formula; space group; functional; remark; theoretical absorption onset relative to the band gap [eV]; photon energy at which the direct absorption coefficient reaches 10 μm⁻¹ [eV]; coefficient of direct absorption for 589 nm light [per μm]; ideal solar cell efficiency for a 0.5 μm thick absorber with direct absorption only [%]
SrCoHf2N4; Cmcm; r2SCAN shifted to the HSE06 gap; -; 0.44; 1.67; 38; 20.5
trigonal Bi2Sn2Te2S3; P-3m1; r2SCAN+rVV10 shifted to the HSE06 gap; -; 0.48; 1.41; 54; 8.4
monoclinic Zr2Ir2BiSb; Pm; r2SCAN shifted to the HSE06 gap; -; 0.05; 2.33; 6.6; 28.6
monoclinic CaErAgTe3; P21/m; r2SCAN+rVV10 shifted to the HSE06 gap; 4f levels left out; 0.62; 2.72; 1.9; 18.3
monoclinic KAuZrTe3; P21/m; r2SCAN shifted to the HSE06 gap + spin-orbit coupling; -; 0.32; 1.66; 16; 5.4
K3Sc3HfS8; R-3m; r2SCAN shifted to the HSE06 gap; -; 0.82; 3.45; 0.00; 3.4
monoclinic CsAgMoBr6; C2; r2SCAN+U+rVV10 shifted to the HSE06 gap; -; 0.04; 1.32; 4.3; 24.8
T′-phase Eu2CuO4; -; r2SCAN shifted to the HSE06 gap; -; 0.56; 3.35; 0.00; 3.2
trigonal BaCa2Bi2; P-3m1; r2SCAN+rVV10 shifted to the HSE06 gap; -; 0.12; 2.00; 17; 25.8
tetragonal Ta4S9Br8; I4mm; r2SCAN+rVV10 shifted to the HSE06 gap; -; 0.06; 1.87; 7.1; 22.2
Cs3Ce2ScS6; C2/m; r2SCAN+rVV10 shifted to the HSE06 gap; -; 0.09; 5.13; 0.00; 6.4
Na3TcN3; P21/c; r2SCAN shifted to the HSE06 gap; -; 0.26; 3.26; 0.00; 5.9